Calculated properties

Formula & Space group & System & Method & Remark & Result \\
\hline
BN & P-6m2 & isolated sheet, 2-layer stack & rev-vdW-DF2 & - & hole effective mass (harmonic mean over directions) 1.313 mₑ \\
InAl5N6 & P31m & (10-10) surface, film thickness 4.8 Å & DFT-PBE & - & EA 3.92 eV \\
MnIr & P4/mmm & (110) surface, film thickness 3.7 Å & DFT-PBEsol & doubtful & maximum local spin moment 3.220 Bohr magnetons \\
CsNC & Amm2 & (010) surface, film thickness 14.4 Å & DFT (LDA) & doubtful: it includes the strain energy of another functional's geometry & surface energy 0.19 J m-2 \\